Calculated properties

When monoclinic SnGe2Si (Cm) is calculated with vdW-DF-C09, the heat of formation is 0.06 eV per atom.